K2Li3Br5(010) (C2/m), slab thickness = 6.3 Å / r²SCAN+D4 / theoretical electronic band gap: 4.66 eV
SrMg5P4 (P-3m1) / DFT (PBEsol) / theoretical electronic band gap: 1.12 eV
Au4Cu (I4/mmm), (101) surface, 11.3 Å film / HSE06 hybrid DFT / theoretical electronic band gap: 0.00 eV
VTaC2 (C2/m) / HSE06 hybrid DFT / theoretical electronic band gap: 0.00 eV
RuRh4Al5 (P4/mmm) / optB88-vdW / theoretical electronic band gap: 0.00 eV
Hg3Zn3S4Te2 (Cm) / vdW-DF-C09 (remark: doubtful: the gap is so narrow that the bands may be crossed or inverted) / theoretical electronic band gap: 0.14 eV
Rb2NaLaF6(100) (I4/m), slab thickness = 12.7 Å / DFT (PBEsol) / theoretical electronic band gap: 4.73 eV
Pt2Au (I4/mmm) / r2SCAN meta-GGA / theoretical electronic band gap: 0.00 eV